Mg2FeO2(BO3) ludwigite: calculated and measured properties

### Density
| source | value | notes |
|---|---|---|
| r2SCAN+U | 3.78 g/cm³ | calculated |
| HSE | 3.79 g/cm³ | calculated |
| lab | 3.6 g/cm³ | ludwigite |
| lab | 3.8 g/cm³ | ludwigite, specific gravity |